Simulation summary

crystal & symmetry & case & functional & remark & Seebeck coefficient at 300 K (doping 1e+18 per cm³) [μV/K] & Seebeck coefficient at 300 K (doping 1e+19 per cm³) [μV/K] & Seebeck coefficient at 300 K (doping 1e+20 per cm³) [μV/K] & Seebeck coefficient at 300 K (doping 1e+21 per cm³) [μV/K] \\
\hline
rhombohedral GeP$_2$Se$_6$ & R3, no. 146 & conduction-band electrons & HSE06 + spin-orbit coupling & - & -307 & -131 & -49 & -55 \\
permingeatite (Cu$_3$SbSe$_4$) & - & conduction-band electrons & r2SCAN + spin-orbit coupling & The undoped crystal's own electrons and holes change the coefficient by 10 μV/K or more up to 10²¹ per cm³ at 300 K, up to 10²¹ at 600 K and up to 10²¹ at 900 K, and the second set's often at heavier doping and lower temperature too. Those values, of which some even have their sign reversed, hang on the overlap, and on giving electrons and holes the same relaxation time. r2SCAN can close a real gap. HSE06 gives these bands no gap & 22 & 22 & 21 & 4 \\
orthorhombic Zn$_3$BeO$_4$ & Pmn2$_1$, no. 31 & p-type conduction & r2SCAN + spin-orbit coupling & - & 586 & 390 & 213 & 101 \\
orthorhombic NbO$_2$F & Ima2, no. 46 & conduction-band electrons & HSE06 + spin-orbit coupling & - & -596 & -398 & -202 & -41 \\